rhombohedral Cl₆MoNa [R3̄, #148] (+1% uniaxial deformation along [0001]) was studied in DFT-LDA, where its cell volume per atom equals 22.3 Å3/atom. Within BEEF-vdW, SnSiSSe3 [P3m1] is found to have a cell volume per atom of 25.6 Å3/atom. Within r²SCAN, tetragonal As₄BeSiSnZn [I4̄, #82] is found to have a cell volume per atom of 22.0 Å3/atom. tetragonal GeTi₂Zn [I4/mmm, #139] was studied in mBEEF, where its cell volume per atom equals 15.1 Å3/atom. Within r²SCAN, trigonal As₃GaIn₂ [P3m1, #156] is found to have a cell volume per atom of 26.6 Å3/atom. SiGe3O8 [P-4] was studied in GGA-PBEsol, where its cell volume per atom equals 15.7 Å3/atom. CsBiS2 [R3m] was studied in GGA-PBEsol, where its cell volume per atom equals 29.6 Å3/atom. Within HISS, monoclinic ordered FrCs₁.₅Na₀.₅H₃ [Cm, #8] is found to have a cell volume per atom of 29.3 Å3/atom. Within GGA-PBEsol, hexagonal Ge₂Nb₃SiW₃ [P6̄2m, #189] is found to have a cell volume per atom of 15.5 Å3/atom. rhombohedral CdPb₄STe₄ [R3m, #160] was studied in PET-OMat-S (machine-learned potential), where its cell volume per atom equals 32.3 Å3/atom. TiNb2Mo3 [Cmm2] was studied in HSE, where its cell volume per atom equals 16.3 Å3/atom. Within HSE, SrRh2Sn2 [Fmmm] is found to have a cell volume per atom of 22.5 Å3/atom. SrCa2S3 [P-3m1] was studied in r²SCAN, where its cell volume per atom equals 24.6 Å3/atom. Within HSEsol+SOC, orthorhombic MoTa₂ [Cmcm, #63] is found to have a cell volume per atom of 16.7 Å3/atom. Be3MgSeTe3 [R3m] was studied in r2SCAN+rVV10, where its cell volume per atom equals 23.5 Å3/atom. Au5Ag [P2/m] was studied in GGA-PBEsol, where its cell volume per atom equals 16.9 Å3/atom.